Computed values

OH-terminated α-cristobalite SiO2(101) with 4.9 single Si-OH groups per nm², band of the O-H stretch of OH bonded to Hf and Si (one mode per cell) at the reacting site before the step O-Hf(OMe)3* + H2O → O-Hf(OH)(OMe)2* + MeOH (earlier: Hf(OMe)4 monomer binds at O-H and loses OMe as MeOH), cell area 1.6 nm² by PBEsol (remark: such values missed their lab check in r2SCAN+rVV10) => harmonic wavenumber 3490 cm-1